Relaxed structures from a DFT study of P on N's site at the threading edge (a-type) dislocation in AlN (P63mc)

They can include metastable forms and reference structures, such as a clean host or a free molecule. Learned potentials proposed many of the starting structures, and made any amorphous part.

The defect in the perfect supercell (Al336N335P, charge -2), relaxed in r2SCAN:
672
Lattice="17.088 -18.8346 0 20.1949 18.8346 0 0 0 9.9566" pbc="T T T"
Al 16.851 -16.903 0.082
Al 1.553 -1.171 0.082
Al 3.345 1.933 0.082
N 15.514 -14.327 1.882
N 18.642 -14.342 1.876
N 21.77 -14.327 1.882
N 10.867 -11.655 1.884
N 17.084 -11.652 1.884
N 20.199 -11.652 1.884
N 13.97 -11.646 1.884
N 23.314 -11.646 1.884
N 9.318 -8.968 1.884
N 12.423 -8.963 1.884
N 15.532 -8.964 1.884
N 18.642 -8.964 1.884
N 21.752 -8.963 1.884
N 24.862 -8.962 1.884
N 7.768 -6.281 1.884
N 10.873 -6.276 1.884
N 13.981 -6.275 1.884
N 17.088 -6.276 1.884
N 20.196 -6.276 1.884
N 23.303 -6.275 1.884
N 26.411 -6.275 1.884
N 29.516 -6.278 1.884
N 6.217 -3.593 1.884
N 9.323 -3.588 1.884
N 12.429 -3.587 1.884
N 15.536 -3.587 1.884
N 18.642 -3.587 1.884
N 21.749 -3.587 1.884
N 24.855 -3.587 1.884
N 27.961 -3.587 1.884
N 31.067 -3.589 1.884
N 4.667 -0.9 1.876
N 7.775 -0.896 1.884
N 10.88 -0.896 1.884
N 13.985 -0.897 1.884
N 17.09 -0.897 1.884
N 20.195 -0.898 1.884
N 23.3 -0.898 1.884
N 26.406 -0.897 1.884
N 29.511 -0.897 1.884
N 32.615 -0.897 1.884
N 35.723 -0.9 1.876
N 6.244 1.802 1.882
N 9.338 1.798 1.885
N 12.437 1.795 1.884
N 15.539 1.793 1.884
N 18.643 1.792 1.884
N 21.747 1.792 1.884
N 24.851 1.792 1.884
N 27.953 1.794 1.884
N 31.052 1.797 1.884
N 34.146 1.801 1.882
N 7.782 4.493 1.885
N 10.884 4.488 1.884
N 13.986 4.484 1.884
N 17.09 4.482 1.884
N 20.195 4.481 1.884
N 23.299 4.481 1.884
N 26.404 4.483 1.884
N 29.507 4.486 1.884
N 32.608 4.492 1.885
N 9.329 7.181 1.884
N 12.433 7.176 1.884
N 15.536 7.172 1.884
N 18.642 7.169 1.884
N 21.747 7.169 1.884
N 24.853 7.17 1.884
N 27.958 7.173 1.884
N 10.878 9.869 1.884
N 13.983 9.864 1.884
N 17.086 9.857 1.884
N 20.194 9.855 1.884
N 23.301 9.856 1.884
N 26.409 9.858 1.884
N 18.637 12.54 1.884
N 21.748 12.54 1.885
N 24.859 12.541 1.884
N 15.533 12.552 1.884
N 17.085 15.241 1.884
N 20.186 15.218 1.882
N 23.31 15.218 1.883
N 17.03 -17.006 1.956
N 1.553 -0.964 1.956
N 3.166 1.828 1.956
Al 1.554 0.898 2.409
Al 13.968 -15.239 2.474
Al 17.075 -15.203 2.487
Al 20.208 -15.202 2.487
Al 12.42 -12.549 2.474
Al 15.524 -12.537 2.477
Al 18.642 -12.546 2.47
Al 21.76 -12.537 2.477
Al 10.871 -9.862 2.474
Al 13.976 -9.855 2.475
Al 17.087 -9.859 2.474
Al 20.197 -9.858 2.474
Al 23.308 -9.855 2.475
Al 26.413 -9.861 2.474
Al 9.321 -7.175 2.474
Al 12.426 -7.17 2.474
Al 15.534 -7.171 2.474
Al 18.642 -7.171 2.474
Al 21.75 -7.171 2.474
Al 24.858 -7.17 2.474
Al 27.963 -7.173 2.474
Al 4.67 -4.502 2.477
Al 7.771 -4.487 2.474
Al 10.876 -4.483 2.474
Al 13.982 -4.483 2.474
Al 17.089 -4.483 2.474
Al 20.195 -4.483 2.474
Al 23.302 -4.483 2.474
Al 26.408 -4.483 2.474
Al 29.514 -4.485 2.474
Al 3.138 -1.826 2.487
Al 6.222 -1.798 2.47
Al 9.327 -1.794 2.474
Al 12.432 -1.794 2.474
Al 15.537 -1.794 2.474
Al 18.642 -1.794 2.474
Al 21.748 -1.794 2.474
Al 24.853 -1.794 2.474
Al 27.959 -1.794 2.474
Al 31.063 -1.795 2.474
Al 34.168 -1.798 2.47
Al 4.705 0.887 2.487
Al 7.789 0.898 2.477
Al 10.886 0.897 2.475
Al 13.987 0.896 2.474
Al 17.091 0.895 2.474
Al 20.195 0.895 2.474
Al 23.299 0.895 2.474
Al 26.403 0.896 2.474
Al 29.504 0.896 2.475
Al 32.602 0.897 2.477
Al 35.685 0.887 2.487
Al 6.228 3.596 2.474
Al 9.332 3.591 2.474
Al 12.434 3.588 2.474
Al 15.538 3.586 2.474
Al 18.642 3.585 2.474
Al 21.747 3.585 2.474
Al 24.852 3.585 2.474
Al 27.956 3.587 2.474
Al 31.059 3.59 2.474
Al 7.776 6.287 2.474
Al 10.88 6.281 2.474
Al 13.983 6.277 2.474
Al 17.088 6.274 2.474
Al 20.194 6.274 2.474
Al 23.3 6.274 2.474
Al 26.406 6.276 2.474
Al 29.511 6.279 2.474
Al 12.43 8.97 2.474
Al 15.533 8.964 2.474
Al 18.64 8.962 2.474
Al 21.748 8.961 2.474
Al 24.855 8.963 2.474
Al 27.962 8.966 2.474
Al 17.083 11.65 2.475
Al 20.192 11.648 2.474
Al 23.304 11.648 2.474
Al 13.98 11.658 2.474
Al 26.413 11.651 2.475
Al 15.53 14.346 2.474
Al 18.631 14.332 2.477
Al 21.748 14.334 2.474
Al 20.164 17.008 2.487
N 13.974 -15.243 4.373
N 17.082 -15.208 4.368
N 20.202 -15.208 4.368
N 12.423 -12.551 4.373
N 15.528 -12.541 4.375
N 18.642 -12.545 4.373
N 21.756 -12.541 4.375
N 10.873 -9.863 4.373
N 13.978 -9.857 4.373
N 17.087 -9.858 4.373
N 20.197 -9.858 4.373
N 23.306 -9.856 4.373
N 26.412 -9.862 4.373
N 9.322 -7.175 4.373
N 12.427 -7.171 4.373
N 15.535 -7.171 4.373
N 18.642 -7.171 4.373
N 21.75 -7.17 4.373
N 24.857 -7.17 4.373
N 27.963 -7.173 4.373
N 4.669 -4.498 4.375
N 7.772 -4.487 4.373
N 10.877 -4.484 4.373
N 13.983 -4.483 4.373
N 17.089 -4.482 4.373
N 20.195 -4.482 4.373
N 23.302 -4.482 4.373
N 26.408 -4.483 4.373
N 29.513 -4.485 4.373
N 3.137 -1.818 4.368
N 6.223 -1.798 4.373
N 9.327 -1.794 4.373
N 12.432 -1.794 4.373
N 15.537 -1.794 4.373
N 18.642 -1.794 4.373
N 21.748 -1.794 4.373
N 24.853 -1.794 4.373
N 27.959 -1.794 4.373
N 31.063 -1.796 4.373
N 34.167 -1.799 4.373
N 1.554 0.897 4.355
N 4.697 0.884 4.368
N 7.784 0.897 4.375
N 10.884 0.897 4.373
N 13.987 0.896 4.373
N 17.09 0.896 4.373
N 20.195 0.895 4.373
N 23.3 0.895 4.373
N 26.404 0.896 4.373
N 29.506 0.896 4.373
N 32.607 0.896 4.375
N 35.694 0.884 4.368
N 6.222 3.593 4.373
N 9.329 3.59 4.373
N 12.433 3.588 4.373
N 15.537 3.586 4.373
N 18.642 3.585 4.373
N 21.747 3.585 4.373
N 24.853 3.585 4.373
N 27.957 3.587 4.373
N 31.062 3.589 4.373
N 7.773 6.285 4.373
N 10.879 6.28 4.373
N 13.983 6.277 4.373
N 17.088 6.275 4.373
N 20.195 6.274 4.373
N 23.301 6.274 4.373
N 26.407 6.276 4.373
N 29.512 6.279 4.373
N 12.429 8.969 4.373
N 15.533 8.965 4.373
N 18.64 8.963 4.373
N 21.748 8.963 4.373
N 24.856 8.964 4.373
N 27.963 8.966 4.373
N 13.979 11.658 4.373
N 17.083 11.651 4.373
N 20.193 11.651 4.373
N 23.303 11.652 4.373
N 26.413 11.652 4.373
N 15.53 14.346 4.373
N 18.633 14.336 4.375
N 21.748 14.342 4.373
N 20.165 17.017 4.368
Al 17.053 -17.02 4.88
Al 1.553 -0.937 4.88
Al 3.142 1.815 4.88
Al 15.522 -14.334 4.966
Al 18.642 -14.336 4.971
Al 21.761 -14.334 4.966
Al 10.869 -11.656 4.963
Al 17.086 -11.652 4.963
Al 20.197 -11.652 4.963
Al 13.974 -11.65 4.963
Al 23.31 -11.649 4.963
Al 9.319 -8.968 4.963
Al 12.424 -8.963 4.963
Al 15.533 -8.964 4.963
Al 18.642 -8.964 4.963
Al 21.751 -8.964 4.963
Al 24.86 -8.963 4.963
Al 7.768 -6.28 4.963
Al 10.874 -6.276 4.963
Al 13.981 -6.276 4.963
Al 17.088 -6.276 4.963
Al 20.196 -6.276 4.963
Al 23.303 -6.275 4.963
Al 26.41 -6.275 4.963
Al 29.516 -6.278 4.963
Al 6.218 -3.592 4.963
Al 9.323 -3.588 4.963
Al 12.429 -3.587 4.963
Al 15.536 -3.587 4.963
Al 18.642 -3.587 4.963
Al 21.748 -3.587 4.963
Al 24.855 -3.587 4.963
Al 27.961 -3.587 4.963
Al 31.066 -3.589 4.963
Al 4.671 -0.902 4.971
Al 7.774 -0.898 4.963
Al 10.879 -0.897 4.963
Al 13.984 -0.897 4.963
Al 17.09 -0.897 4.963
Al 20.195 -0.898 4.963
Al 23.301 -0.898 4.963
Al 26.406 -0.897 4.963
Al 29.511 -0.897 4.963
Al 32.616 -0.898 4.963
Al 35.719 -0.903 4.971
Al 6.234 1.798 4.966
Al 9.334 1.796 4.964
Al 12.435 1.794 4.963
Al 15.538 1.793 4.963
Al 18.643 1.792 4.963
Al 21.747 1.792 4.963
Al 24.852 1.792 4.963
Al 27.955 1.793 4.963
Al 31.057 1.795 4.964
Al 34.157 1.797 4.966
Al 7.776 4.49 4.962
Al 10.881 4.487 4.963
Al 13.985 4.484 4.963
Al 17.09 4.482 4.963
Al 20.195 4.481 4.963
Al 23.3 4.482 4.963
Al 26.405 4.483 4.963
Al 29.509 4.486 4.963
Al 32.614 4.489 4.962
Al 9.327 7.179 4.963
Al 12.431 7.176 4.963
Al 15.536 7.172 4.963
Al 18.641 7.17 4.963
Al 21.747 7.17 4.963
Al 24.854 7.171 4.963
Al 27.959 7.174 4.963
Al 10.877 9.868 4.963
Al 13.982 9.865 4.963
Al 17.086 9.859 4.963
Al 20.194 9.858 4.963
Al 23.301 9.858 4.963
Al 26.409 9.86 4.963
Al 18.637 12.545 4.963
Al 21.748 12.546 4.962
Al 24.859 12.545 4.964
Al 15.533 12.553 4.963
Al 17.083 15.242 4.963
Al 20.188 15.229 4.966
Al 23.309 15.229 4.966
N 17.04 -17.012 6.762
N 1.554 -0.953 6.762
N 3.156 1.823 6.762
N 18.642 -14.35 6.873
N 15.52 -14.336 6.862
N 21.764 -14.336 6.862
N 10.867 -11.655 6.862
N 17.087 -11.655 6.863
N 20.196 -11.655 6.863
N 13.972 -11.649 6.861
N 23.312 -11.649 6.862
N 9.318 -8.968 6.862
N 12.423 -8.963 6.862
N 15.533 -8.965 6.862
N 18.642 -8.965 6.862
N 21.751 -8.964 6.862
N 24.861 -8.963 6.862
N 7.767 -6.28 6.862
N 10.873 -6.276 6.862
N 13.981 -6.276 6.862
N 17.088 -6.276 6.862
N 20.196 -6.276 6.862
N 23.303 -6.276 6.862
N 26.411 -6.275 6.862
N 29.516 -6.278 6.862
N 6.216 -3.589 6.863
N 9.323 -3.587 6.862
N 12.429 -3.587 6.862
N 15.536 -3.587 6.862
N 18.642 -3.587 6.862
N 21.749 -3.587 6.862
N 24.855 -3.587 6.862
N 27.962 -3.587 6.862
N 31.067 -3.589 6.862
N 4.659 -0.895 6.873
N 7.771 -0.897 6.863
N 10.878 -0.897 6.863
N 13.984 -0.897 6.862
N 17.09 -0.897 6.862
N 20.195 -0.898 6.862
N 23.301 -0.898 6.862
N 26.406 -0.897 6.862
N 29.512 -0.897 6.862
N 32.619 -0.898 6.863
N 35.731 -0.896 6.872
N 6.233 1.801 6.862
N 9.335 1.798 6.862
N 12.436 1.795 6.862
N 15.539 1.793 6.862
N 18.643 1.792 6.862
N 21.747 1.792 6.862
N 24.851 1.792 6.862
N 27.954 1.794 6.862
N 31.056 1.796 6.861
N 34.157 1.8 6.862
N 7.781 4.492 6.861
N 10.883 4.488 6.862
N 13.986 4.484 6.862
N 17.09 4.482 6.862
N 20.195 4.481 6.862
N 23.3 4.481 6.862
N 26.404 4.483 6.862
N 29.508 4.486 6.862
N 32.61 4.491 6.861
N 9.329 7.181 6.862
N 12.432 7.176 6.862
N 15.536 7.172 6.862
N 18.642 7.17 6.862
N 21.747 7.169 6.862
N 24.853 7.17 6.862
N 27.958 7.173 6.862
N 10.878 9.869 6.862
N 13.983 9.865 6.862
N 17.087 9.858 6.862
N 20.194 9.856 6.862
N 23.302 9.857 6.862
N 26.408 9.86 6.862
N 18.638 12.543 6.861
N 21.748 12.542 6.861
N 24.858 12.544 6.861
N 15.534 12.553 6.862
N 17.086 15.244 6.863
N 20.191 15.227 6.862
N 23.305 15.228 6.862
Al 1.554 0.897 7.102
Al 13.969 -15.24 7.45
Al 17.075 -15.247 7.441
Al 20.209 -15.247 7.441
Al 15.527 -12.543 7.449
Al 21.757 -12.543 7.449
Al 4.667 -4.497 7.449
Al 3.099 -1.805 7.441
Al 4.667 0.91 7.441
Al 7.782 0.898 7.449
Al 32.608 0.897 7.449
Al 35.724 0.91 7.441
Al 6.227 3.596 7.45
Al 18.635 14.337 7.449
Al 21.748 14.335 7.45
Al 20.202 17.03 7.441
Al 18.642 -12.552 7.456
Al 12.421 -12.55 7.451
Al 10.871 -9.862 7.452
Al 13.977 -9.857 7.452
Al 17.088 -9.86 7.452
Al 20.196 -9.86 7.452
Al 23.307 -9.857 7.452
Al 26.413 -9.861 7.452
Al 9.321 -7.175 7.452
Al 12.427 -7.171 7.452
Al 15.535 -7.171 7.452
Al 18.642 -7.172 7.452
Al 21.749 -7.171 7.452
Al 24.858 -7.17 7.452
Al 27.963 -7.173 7.452
Al 7.77 -4.486 7.452
Al 10.876 -4.483 7.452
Al 13.982 -4.483 7.452
Al 17.089 -4.483 7.452
Al 20.195 -4.483 7.452
Al 23.302 -4.483 7.452
Al 26.409 -4.483 7.452
Al 29.514 -4.485 7.452
Al 6.216 -1.794 7.456
Al 9.325 -1.794 7.452
Al 12.431 -1.794 7.452
Al 15.537 -1.794 7.452
Al 18.642 -1.794 7.452
Al 21.748 -1.794 7.452
Al 24.854 -1.794 7.452
Al 27.959 -1.794 7.452
Al 31.065 -1.795 7.452
Al 34.173 -1.795 7.456
Al 10.884 0.897 7.452
Al 13.987 0.896 7.452
Al 17.09 0.896 7.452
Al 20.195 0.895 7.452
Al 23.299 0.895 7.452
Al 26.403 0.896 7.452
Al 29.506 0.897 7.452
Al 9.331 3.591 7.451
Al 12.434 3.588 7.452
Al 15.537 3.586 7.452
Al 18.642 3.585 7.452
Al 21.747 3.585 7.452
Al 24.852 3.585 7.452
Al 27.956 3.587 7.452
Al 31.06 3.59 7.451
Al 7.775 6.286 7.451
Al 10.88 6.281 7.452
Al 13.983 6.277 7.452
Al 17.088 6.275 7.452
Al 20.194 6.274 7.452
Al 23.301 6.274 7.452
Al 26.406 6.276 7.452
Al 29.511 6.279 7.452
Al 12.43 8.97 7.452
Al 15.534 8.965 7.452
Al 18.64 8.962 7.452
Al 21.748 8.962 7.452
Al 24.855 8.963 7.452
Al 27.962 8.966 7.452
Al 20.193 11.649 7.451
Al 23.303 11.65 7.451
Al 13.98 11.658 7.452
Al 17.084 11.651 7.452
Al 26.412 11.652 7.452
Al 15.532 14.348 7.452
N 17.032 -15.172 9.349
N 20.252 -15.172 9.348
N 15.516 -12.517 9.348
N 21.768 -12.516 9.348
N 4.684 -4.52 9.348
N 3.143 -1.879 9.349
P 1.554 0.898 9.325
N 4.753 0.91 9.348
N 7.811 0.895 9.348
N 32.58 0.894 9.348
N 35.638 0.909 9.348
N 18.617 14.314 9.348
N 20.159 16.956 9.348
N 13.955 -15.232 9.352
N 12.418 -12.546 9.351
N 18.642 -12.544 9.354
N 10.871 -9.861 9.351
N 17.087 -9.855 9.351
N 20.197 -9.855 9.351
N 26.413 -9.859 9.351
N 13.974 -9.849 9.351
N 23.31 -9.848 9.351
N 9.323 -7.175 9.351
N 12.427 -7.169 9.351
N 15.535 -7.169 9.351
N 18.642 -7.169 9.351
N 21.75 -7.169 9.351
N 24.858 -7.168 9.351
N 27.963 -7.173 9.351
N 7.774 -4.489 9.351
N 10.877 -4.483 9.351
N 13.983 -4.482 9.351
N 17.089 -4.482 9.351
N 20.195 -4.482 9.351
N 23.302 -4.482 9.351
N 26.408 -4.482 9.351
N 29.512 -4.485 9.351
N 6.224 -1.799 9.354
N 9.33 -1.796 9.351
N 12.433 -1.794 9.351
N 15.538 -1.794 9.351
N 18.642 -1.794 9.351
N 21.748 -1.794 9.351
N 24.853 -1.794 9.351
N 27.957 -1.795 9.351
N 31.06 -1.797 9.351
N 34.166 -1.8 9.354
N 10.893 0.896 9.351
N 13.989 0.896 9.351
N 17.091 0.896 9.351
N 20.195 0.895 9.351
N 23.299 0.895 9.351
N 26.401 0.895 9.351
N 29.498 0.895 9.351
N 6.241 3.604 9.353
N 9.336 3.592 9.351
N 12.436 3.588 9.351
N 15.538 3.586 9.351
N 18.642 3.585 9.351
N 21.747 3.584 9.351
N 24.852 3.585 9.351
N 27.955 3.587 9.351
N 31.055 3.59 9.351
N 7.778 6.29 9.352
N 10.88 6.281 9.351
N 13.983 6.276 9.351
N 17.088 6.274 9.351
N 20.194 6.273 9.351
N 23.301 6.274 9.351
N 26.406 6.275 9.351
N 29.511 6.279 9.351
N 12.429 8.969 9.351
N 15.532 8.963 9.351
N 18.639 8.96 9.351
N 21.748 8.96 9.351
N 24.857 8.961 9.351
N 27.964 8.965 9.351
N 17.078 11.644 9.351
N 20.191 11.644 9.352
N 23.305 11.645 9.351
N 26.418 11.646 9.351
N 13.978 11.657 9.351
N 15.527 14.345 9.351
N 21.748 14.32 9.353
Al 15.49 -14.294 9.939
Al 18.642 -14.347 9.93
Al 21.793 -14.294 9.939
Al 10.866 -11.653 9.942
Al 13.965 -11.637 9.942
Al 17.086 -11.648 9.94
Al 20.198 -11.648 9.94
Al 23.319 -11.636 9.942
Al 9.318 -8.968 9.941
Al 12.422 -8.96 9.942
Al 15.533 -8.962 9.941
Al 18.642 -8.963 9.941
Al 21.751 -8.961 9.941
Al 24.862 -8.959 9.941
Al 7.77 -6.282 9.941
Al 10.874 -6.275 9.941
Al 13.981 -6.275 9.941
Al 17.088 -6.275 9.941
Al 20.196 -6.275 9.941
Al 23.303 -6.274 9.941
Al 26.411 -6.274 9.941
Al 29.516 -6.278 9.941
Al 6.221 -3.594 9.94
Al 9.325 -3.588 9.941
Al 12.43 -3.587 9.941
Al 15.536 -3.587 9.941
Al 18.642 -3.586 9.941
Al 21.748 -3.586 9.941
Al 24.855 -3.586 9.941
Al 27.961 -3.587 9.941
Al 31.065 -3.59 9.941
Al 4.663 -0.897 9.93
Al 7.777 -0.898 9.94
Al 10.881 -0.897 9.941
Al 13.985 -0.897 9.941
Al 17.09 -0.897 9.941
Al 20.195 -0.897 9.941
Al 23.3 -0.898 9.941
Al 26.405 -0.897 9.941
Al 29.509 -0.898 9.941
Al 32.613 -0.9 9.94
Al 35.727 -0.898 9.93
Al 6.284 1.805 9.939
Al 9.349 1.797 9.942
Al 12.44 1.794 9.942
Al 15.54 1.793 9.942
Al 18.643 1.792 9.941
Al 21.747 1.792 9.941
Al 24.85 1.792 9.941
Al 27.951 1.794 9.942
Al 31.042 1.796 9.942
Al 34.106 1.804 9.939
Al 7.79 4.498 9.942
Al 10.886 4.489 9.942
Al 13.987 4.484 9.941
Al 17.09 4.482 9.942
Al 20.195 4.481 9.941
Al 23.299 4.481 9.941
Al 26.403 4.483 9.942
Al 29.505 4.487 9.942
Al 32.601 4.497 9.942
Al 9.331 7.183 9.942
Al 12.433 7.177 9.941
Al 15.535 7.171 9.941
Al 18.641 7.169 9.942
Al 21.747 7.168 9.941
Al 24.854 7.169 9.942
Al 27.959 7.173 9.942
Al 10.878 9.869 9.941
Al 13.982 9.864 9.941
Al 17.084 9.855 9.942
Al 20.193 9.853 9.942
Al 23.302 9.854 9.942
Al 26.411 9.856 9.942
Al 18.631 12.531 9.942
Al 21.748 12.531 9.942
Al 24.865 12.531 9.942
Al 15.531 12.551 9.941
Al 17.081 15.24 9.94
Al 20.169 15.181 9.939
Al 23.327 15.181 9.939
